Computed values

PET-MAD-S 1.6 (machine-learned potential) predicts that In2Cu3ScO6 (P-3m1) (remark: without LO-TO splitting) has an ω_max(Γ) of 723 cm⁻¹.
HSE06 gives GaCsSe2 (C2/c) a ΔE_f of -1.1 eV per atom.